Calculated properties

crystal, case, theory, remark, mean initial-state W 4f binding energy shift relative to the electrode-interior average [eV], min. initial-state W 4f BE shift vs. the mean BE inside the electrode [eV], upper end of the range of initial-state W 4f XPS shifts relative to the mean line within the electrode [eV]
amorphous HfO2 between W(110) electrodes with 6.2 more O per nm², model's 4 W atoms bonded to four W and three O in the electrode in a stack, PBEsol on r²SCAN geometries, "atoms' shifts narrowly missed their lab check; one small model of the interface; the stack has a lower, rebuilt form", 0.81, 0.78, 0.86
amorphous SiO₂ sandwiched between W(110) electrodes with 1.8 additional O atoms/nm², model's 5 W atoms bonded to eight W and one O in the electrode in a stack, PBEsol on r²SCAN geometries, "atoms' shifts narrowly missed their lab check; one small model of the interface; the stack has a lower, rebuilt form", 0.12, 0.00, 0.18